Computed values

superfluorous phase B (F4Mg10O14Si3) by DFT-r2SCAN => one-dimensional rms displacement of Mg atoms at 298 K 0.068 Å, one-dimensional rms displacement of Si atoms at 298 K 0.055 Å, one-dimensional rms displacement of O atoms at 298 K 0.066 Å, one-dimensional rms displacement of F atoms at 298 K 0.082 Å
Al2As4Ca3 (space group Pnnm) by DFT-r2SCAN => one-dimensional rms displacement of Ca atoms at 298 K 0.108 Å, one-dimensional rms displacement of Al atoms at 298 K 0.091 Å, one-dimensional rms displacement of As atoms at 298 K 0.090 Å
Br3PSr3 (space group I4132) by r2SCAN+rVV10 => one-dimensional rms displacement of Sr atoms at 298 K 0.118 Å, one-dimensional rms displacement of P atoms at 298 K 0.110 Å, one-dimensional rms displacement of Br atoms at 298 K 0.138 Å
AgP2ScSe6 (space group P-31c) by r2SCAN+rVV10 => one-dimensional rms displacement of Ag atoms at 298 K 0.256 Å, one-dimensional rms displacement of Sc atoms at 298 K 0.115 Å, one-dimensional rms displacement of P atoms at 298 K 0.105 Å, one-dimensional rms displacement of Se atoms at 298 K 0.122 Å
Ca4O10Ti3 (space group Pbca) by DFT-r2SCAN => one-dimensional rms displacement of Ca atoms at 298 K 0.085 Å, one-dimensional rms displacement of Ti atoms at 298 K 0.068 Å, one-dimensional rms displacement of O atoms at 298 K 0.082 Å
BaCa2MgO8Si2 (space group P-3) by DFT-r2SCAN => one-dimensional rms displacement of Ba atoms at 298 K 0.089 Å, one-dimensional rms displacement of Ca atoms at 298 K 0.086 Å, one-dimensional rms displacement of Mg atoms at 298 K 0.071 Å, one-dimensional rms displacement of Si atoms at 298 K 0.063 Å, one-dimensional rms displacement of O atoms at 298 K 0.092 Å
nickel(II) hexafluoroantimonate (space group P-1) by r2SCAN+U+rVV10 => one-dimensional rms displacement of Ni atoms at 298 K 0.095 Å, one-dimensional rms displacement of Sb atoms at 298 K 0.093 Å, one-dimensional rms displacement of F atoms at 298 K 0.126 Å
Cr4InNiSe8 (space group F-43m) by DFT-r2SCAN => one-dimensional rms displacement of Ni atoms at 298 K 0.102 Å, one-dimensional rms displacement of In atoms at 298 K 0.091 Å, one-dimensional rms displacement of Cr atoms at 298 K 0.085 Å, one-dimensional rms displacement of Se atoms at 298 K 0.086 Å
F6GaIn (space group R-3) by DFT-r2SCAN => one-dimensional rms displacement of In atoms at 298 K 0.083 Å, one-dimensional rms displacement of Ga atoms at 298 K 0.082 Å, one-dimensional rms displacement of F atoms at 298 K 0.113 Å
Sr5P4 (space group Cmce) by r2SCAN+rVV10 => one-dimensional rms displacement of Sr atoms at 298 K 0.102 Å, one-dimensional rms displacement of P atoms at 298 K 0.099 Å
chromic sulfate (space group R-3) by r2SCAN+U => one-dimensional rms displacement of Cr atoms at 298 K 0.067 Å, one-dimensional rms displacement of S atoms at 298 K 0.069 Å, one-dimensional rms displacement of O atoms at 298 K 0.102 Å
NH4V(NH3)O(PO4) (space group P21) by r2SCAN+U+rVV10 => one-dimensional rms displacement of V atoms at 298 K 0.097 Å, one-dimensional rms displacement of P atoms at 298 K 0.090 Å, one-dimensional rms displacement of O atoms at 298 K 0.120 Å, one-dimensional rms displacement of N atoms at 298 K 0.120 Å, one-dimensional rms displacement of H atoms at 298 K 0.186 Å